DFT results

Calculations on CdZn6Se3Te4 (R3m) (+3% biaxial strain in the (0001) plane, other dimensions held) with r2SCAN meta-GGA yield an E_strain of 16.78 meV per atom and a direction-averaged in-plane stress σ_ip (positive for tension) of 3.216 GPa.
Calculations on CoFeLi2P2 (#115) (+1% biaxial strain in the (001) plane) with GGA-PBE yield an E_strain of 1.744 meV per atom and a direction-averaged in-plane stress σ_ip (positive for tension) of 2.311 GPa.
Calculations on C5Si7 (#156) (+3.6% shear strain between [1-100] and [0001]) with PET-MAD-S 1.6 (machine-learned potential) yield an E_strain of 4.915 meV per atom and a shear stress σ_s of 3.797 GPa.
Calculations on Ti2PbSrO6 (#121) (+3% uniaxial strain along [001]) with r2SCAN meta-GGA yield an E_strain of 7.479 meV per atom and a tension-positive uniaxial stress of 6.381 GPa.
With GGA-PBEsol, we obtain for ZnCdO2 (#156) (-0.75% biaxial strain in the (10-10) plane) an E_strain of 0.765 meV per atom and a direction-averaged in-plane stress σ_ip (positive for tension) of -1.025 GPa.
Calculations on VTiP2 (#44) (+2.4% biaxial strain in the (010) plane, other dimensions held) with DFT-LDA yield an E_strain of 17.96 meV per atom and a direction-averaged in-plane stress σ_ip (positive for tension) of 8.118 GPa.
Calculations on NiCoSi4 (#166) (+1.5% uniaxial strain along [11-20]) with r2SCAN meta-GGA (remark: doubtful: it includes the strain energy of another functional's geometry) yield an E_strain of 4.685 meV per atom.
Calculations on Cu2AsCl (#156) (-1% biaxial strain in the (0001) plane) with MACE-MPA-0 (machine-learned potential) yield an E_strain of 0.705 meV per atom and a direction-averaged in-plane stress σ_ip (positive for tension) of -0.657 GPa.
Calculations on InSc3N4 (#12) (-0.8% biaxial strain in the (100) plane) with SevenNet-l3i5+D3(BJ) (machine-learned potential) yield an E_strain of 1.901 meV per atom and a direction-averaged in-plane stress σ_ip (positive for tension) of -3.320 GPa.
Calculations on Ga6Al2P7As (P3m1) (+2.25% biaxial strain in the (0001) plane, other dimensions held) with PET-OMat-S (machine-learned potential) yield an E_strain of 12.18 meV per atom and a direction-averaged in-plane stress σ_ip (positive for tension) of 3.847 GPa.
Calculations on Co2MnWP2 (#31) (+1% biaxial strain in the (100) plane) with MACE-MPA-0 (machine-learned potential) yield an E_strain of 1.828 meV per atom and a direction-averaged in-plane stress σ_ip (positive for tension) of 2.449 GPa.
With PBE+D3, we obtain for InAg2Mg (#225) (-1.5% uniaxial strain along [111]) an E_strain of 1.599 meV per atom and a tension-positive uniaxial stress of -1.777 GPa.
With MACE-MPA-0 (machine-learned potential), we obtain for Ti2HfSrBa2O9 (#65) (+1% biaxial strain in the (001) plane) an E_strain of 2.610 meV per atom and a direction-averaged in-plane stress σ_ip (positive for tension) of 3.044 GPa.
With GGA-PBE, we obtain for TaLaBa2O6 (#148) (+3% biaxial strain in the (0001) plane) an E_strain of 18.88 meV per atom and a direction-averaged in-plane stress σ_ip (positive for tension) of 6.083 GPa.
Calculations on WO3 (tungsten trioxide) (#221) (-3% uniaxial strain along [110]) with GGA-PBE yield an E_strain of 9.161 meV per atom and a tension-positive uniaxial stress of -6.820 GPa.
With GGA-PBEsol, we obtain for LiNbO3-type magnesium metastannate (-3% uniaxial strain along [0001]) an E_strain of 6.970 meV per atom and a tension-positive uniaxial stress of -6.318 GPa.
With Tersoff (force field), we obtain for wurtzite silicon carbide (+2% biaxial strain in the (0001) plane, other dimensions held) an E_strain of 15.03 meV per atom and a direction-averaged in-plane stress σ_ip (positive for tension) of 11.13 GPa.
Calculations on AlGa2PAs2 (#156) (+1.2% uniaxial strain along [0001]) with GGA-PBE yield an E_strain of 1.310 meV per atom and a tension-positive uniaxial stress of 1.540 GPa.
Calculations on Mo3WS7Se (#156) (-4.5% uniaxial strain along [1-100]) with GFN1-xTB (tight binding) (remark: doubtful: it relaxed to a cell whose proportions differ from the given one's by over 8%) yield an E_strain of 18.79 meV per atom and a tension-positive uniaxial stress of -7.819 GPa.
With GGA-PBE, we obtain for C54-titanium disilicide (+2.4% uniaxial strain along [010], other dimensions held) an E_strain of 7.110 meV per atom and a tension-positive uniaxial stress of 6.672 GPa.
With rev-vdW-DF2, we obtain for Pd2Se3S (#4) (+0.5% uniaxial strain along [010]) an E_strain of 0.230 meV per atom and a tension-positive uniaxial stress of 0.688 GPa.
Calculations on TiSiC2 (#156) (-0.8% biaxial strain in the (0001) plane) with PET-OMAD-S (machine-learned potential) yield an E_strain of 1.668 meV per atom and a direction-averaged in-plane stress σ_ip (positive for tension) of -2.948 GPa.
With SevenNet-0 (machine-learned potential), we obtain for IrMn3N (#221) (+1% biaxial strain in the (001) plane) an E_strain of 0.774 meV per atom and a direction-averaged in-plane stress σ_ip (positive for tension) of 1.095 GPa.
With MACE-MPA-0 (machine-learned potential), we obtain for WTa4C5 (#166) (+0.75% biaxial strain in the (0001) plane) an E_strain of 2.305 meV per atom and a direction-averaged in-plane stress σ_ip (positive for tension) of 4.399 GPa.